Al32Si10.7O33.2N24.1 glass; r2SCAN with HSE06's shift (remark: a learned potential made the glass); calculated Tauc gap 4.82 eV; refractive index at 633 nm 1.827
amorphous Hf70Y30 oxide; r2SCAN with HSE06's shift (remark: a learned potential made the glass); calculated Tauc gap 5.53 eV; refractive index at 633 nm 2.058
amorphous In53Sn27W20 oxide; r2SCAN with HSE06's shift (remark: a learned potential made the glass); calculated Tauc gap 3.20 eV; refractive index at 633 nm 2.080
amorphous Ta44Zr37Pb19 oxide; r2SCAN with HSE06's shift (remark: a learned potential made the glass); calculated Tauc gap 4.31 eV; refractive index at 633 nm 2.186
amorphous Ta61Ti28Hf11 oxide; r2SCAN with HSE06's shift (remark: a learned potential made the glass); calculated Tauc gap 4.37 eV; refractive index at 633 nm 2.157
Ta20.9Ti9O70.1 glass; r2SCAN with HSE06's shift (remark: a learned potential made the glass); calculated Tauc gap 4.29 eV; refractive index at 633 nm 2.205
Si25.8B15.2O28.3N30.7 glass; r2SCAN with HSE06's shift (remark: a learned potential made the glass); calculated Tauc gap 4.96 eV; refractive index at 633 nm 1.727
amorphous As15S85; r2SCAN with HSE06's shift (remark: a learned potential made the glass; this method failed a lab check: Tauc gap, between like materials); calculated Tauc gap 2.31 eV
amorphous Si58B42 oxide; r2SCAN with HSE06's shift (remark: a learned potential made the glass); calculated Tauc gap 8.33 eV; refractive index at 633 nm 1.476
GeAsSe glass (atomic ratio Ge:As:Se = 5:28:67); r2SCAN with HSE06's shift (remark: a learned potential made the glass; this method failed a lab check: Tauc gap, between like materials); calculated Tauc gap 1.64 eV
amorphous Ta69Ti31 oxide; r2SCAN with HSE06's shift (remark: a learned potential made the glass); calculated Tauc gap 4.26 eV; refractive index at 633 nm 2.220
Hf15.8Si9.7Nb5.2Ta1.6O67.8 glass; r2SCAN with HSE06's shift (remark: a learned potential made the glass); calculated Tauc gap 4.64 eV; refractive index at 633 nm 1.922